First-principles data

[PBEsol on HSE06 geometries] monoclinic ZrO2 (P21/c), La on Zr's site next to Ti on Zr's site, charge -2, spin 1/2, about C1 symmetry, nucleus: Zr with 7 O at 2.06 to 2.23 Å, 3.27 Å from the atom with the most spin (remark: hardly checked against measurements for such a metal; the isotropic part lacks core polarization): axial hyperfine parameter b of ⁹¹Zr (defined by A∥ = a + 2b) = -0.30 MHz
[DD-PBE0 on HSE06 geometries] ZrHfO4 (No. 7), nearest-neighbor Al_Zr–Si_Hf pair, polar orthorhombic phase, Hf and Zr in alternate (001) planes, charge 0, spin 1/2, about C1 symmetry, nucleus: Zr with 7 O at 2.03 to 2.33 Å, 3.58 Å from the atom with the most spin (remark: a lower, rearranged state exists; the isotropic part lacks core polarization): axial hyperfine parameter b of ⁹¹Zr (defined by A∥ = a + 2b) = -0.24 MHz